First-principles data

According to r2SCAN meta-GGA, orthorhombic calcium zinc oxide (CaZnO2) (#33) has an average Ca vibrational frequency ω_av of 232 cm-1, an average Zn vibrational frequency ω_av of 181 cm-1 and an average O vibrational frequency ω_av of 397 cm-1. According to r²SCAN and r²SCAN+rVV10, orthorhombic barium scandium aluminum selenide (Ba2ScAlSe5) (#36) has a static dielectric constant ε_0 of 12.9.